1. the reaction MoO(N(CH3)2)* → MoO* + N(CH3)2* on Mo(111): r²SCAN+rVV10//rev-vdW-DF2 (remark: this method puts whole depositions too far uphill) ΔE_rxn (species adsorbed separately) 0.29 eV
2. reaction Ru(tmm)* → Ru* + tmm* on Ru(10-11), tmm: trimethylenemethane: r²SCAN+rVV10//rev-vdW-DF2 (remark: this method puts whole depositions too far uphill) ΔE_rxn (species adsorbed separately) 0.00 eV